Computed values

Formula; Space group; Case; Functional; Remark; Ionization energy [eV]
(010)-oriented orthorhombic SrAu2SnS4 surface; I222; t_film = 15.2 Å; DFT (PBEsol); -; 5.32
(11-20)-oriented rhombohedral ordered Mg0.4Zn0.6S0.2Se0.8 surface; R3m; t_film = 8.0 Å; HSE06 hybrid DFT; -; 6.57
(100)-oriented orthorhombic CsAlH2 surface; Cmcm; t_film = 11.9 Å; r2SCAN meta-GGA; -; 2.05
(110)-oriented orthorhombic GaAsO4 surface; C222_1; t_film = 5.0 Å; PBEsol+D3(BJ); -; 8.24
Sn3S4Se2; -; neutral Se vacancy defect in a sheet, periodic cell with 27 atoms; DFT-LDA; -; 6.02
(11-20)-oriented rhombohedral ordered In0.5Ga1.5NAs surface; R3m; t_film = 9.1 Å; HSE06 hybrid DFT; -; 4.85
(11-20)-oriented rhombohedral CsAuF6 surface; R-3m; t_film = 12.1 Å; HSE12; -; 10.94
(101)-oriented tetragonal MnFe2F8 surface; I-42m; t_film = 4.3 Å; r2SCAN meta-GGA; not the ground state; 7.27
Ba2AuP; Fm-3m; (110) surface, 8.3 Å film; r2SCAN meta-GGA; -; 3.00
(001)-oriented tetragonal ordered Mg0.2Cd0.8O surface; I4/m; t_film = 9.2 Å; HSE12; -; 5.72
(11-20)-oriented trigonal SrCoSeO6 surface; P312; t_film = 4.9 Å; r2SCAN meta-GGA; -; 7.05
(11-20)-oriented trigonal SrSn2Te3 surface; P-3m1; t_film = 4.5 Å; r2SCAN meta-GGA; -; 4.85
(11-20)-oriented hexagonal Sc2PBi surface; P6_3/mmc; t_film = 5.7 Å; HSEsol+SOC; doubtful: this k-mesh is coarse for a metal; 4.21
SiC; -; P dopant on a Si site in a sheet, x_P = 6.25%; DFT (PBEsol); -; 3.21
(100)-oriented orthorhombic BaNd2CoO5 surface; Immm; t_film = 3.7 Å; PBEsol+U; -; 2.96
(100)-oriented orthorhombic Pb3CdS4 surface; Imm2; t_film = 10.1 Å; HSE06 hybrid DFT; -; 5.34
monoclinic AsSBr; P2_1/m; two-dimensional structure, N = 3 layers; r2SCAN+D3(BJ)-ATM; -; 6.38
(11-20)-oriented rhombohedral KLi2AsBr6 surface; R-3; t_film = 13.4 Å; DFT-LDA; -; 6.88
MgZn3Te4; P3m1; (11-20) surface, 10.8 Å film; HSE06 hybrid DFT; -; 5.93
BiSb3S3Te3; Pm; sheet, 2 layers; r2SCAN+D3(BJ); doubtful; 5.06
Pb3Sn2Se5; -; (010) film, about 9 Å thick ({100} on the underlying cubic axes); DFT (PBEsol); -; 4.28
rhombohedral Cu2SnCl6; R-3; two-dimensional structure, 1 layer thick; MGGAC; doubtful: the run may have ended in a false, metastable or unconverged electronic or spin state; 5.97
(100)-oriented orthorhombic Na2UO4 surface; Pbam; t_film = 11.4 Å; r2SCAN+D3(BJ); -; 5.99
Cs2PtF6; P-3m1; (11-20) surface, 6.2 Å film; DFT-LDA; -; 5.99